First-principles data

rev-vdW-DF2 gives Bi2SbTe3 (space group P-3m1) (-4.5% uniaxial strain along [0001]) (remark: doubtful) an elastic strain energy of 7.561 meV per atom. AM05 gives hexagonal WO3 (space group P6/mmm) (+1.12% shear strain between [1-100] and [0001]) an elastic strain energy of 0.353 meV per atom and a τ of 0.673 GPa.